Calculated properties

## Hf₂HF (P4̄m2), under 6 GPa
DFT (LDA) results
average DOS within approximately ±0.2 eV of the Fermi level: 0.433 states/eV per atom
average Fermi velocity: 3.658 10⁵ m/s

## PbSb2O6-type calcium metaantimonate (P3̄1m), under biaxial strain of +2.4% in the (101̄0) plane
DFT-PBE results
conduction-band effective mass: 0.40 m_0

## GaB5N3P3 (Amm2)
r2SCAN+D3(BJ) results
average DOS within approximately ±0.4 eV of the Fermi level: 0.275 states/eV per atom

## rock-salt NaF (Fm-3m)
PBEsol0 results
calculated direct band gap: 9.320 eV
observed: band gap = 11.9 eV